DFT results

Within r2SCAN+rVV10, Ba3 Li16 Te11 (space group #166) is found to have a formation energy of -1.36 eV/atom.

MgNb2Si (space group I4/mcm) was studied in r2SCAN, where its formation energy equals -0.11 eV/atom.

Within r2SCAN, Cu4 Ru2 Si1 (space group #40) is found to have a formation energy of -0.12 eV/atom.

Within r2SCAN+U, Cs2Ni2Mo3O12 (space group P213) is found to have a formation energy of -1.93 eV/atom.

Ge3 Rh3 Ta1 (space group #62) was studied in r2SCAN, where its formation energy equals -0.43 eV/atom.

Within r2SCAN, FeMo3S8 (space group Pm) is found to have a formation energy of -0.81 eV/atom.

Within r2SCAN, La1 O6 Sc3 (space group #7) is found to have a formation energy of -3.78 eV/atom.

Within r2SCAN, Hg5 Ni1 Pd6 (space group #123) is found to have a formation energy of -0.18 eV/atom.

Within r2SCAN, Co1 N4 Nb1 Sr3 (space group #52) is found to have a formation energy of -0.93 eV/atom.

Within r2SCAN+rVV10, Cu1 In1 N4 Si1 Sn2 (space group #6) is found to have a formation energy of -0.24 eV/atom.

Ni1 Sc2 Se5 (space group #164) was studied in r2SCAN+rVV10, where its formation energy equals -1.25 eV/atom.

Al1 In2 N2 (space group #14) was studied in r2SCAN, where its formation energy equals -0.64 eV/atom.

Within r2SCAN, Ca2Al5F19 (space group P21/m) is found to have a formation energy of -3.94 eV/atom.

Cu2 Mg5 O12 V2 (space group #12) was studied in HSE06, where its formation energy equals -2.19 eV/atom.

Ag2 Cu2 O5 Se1 (space group #2) was studied in r2SCAN+rVV10, where its formation energy equals -0.62 eV/atom.

Within r2SCAN, F1 Lu1 O3 Zr1 (space group #4) is found to have a formation energy of -3.91 eV/atom.